Bi4Si3O12 in I-43d
functional: SCAN
C33: 148 GPa
C44: 54.7 GPa
C66: 54.7 GPa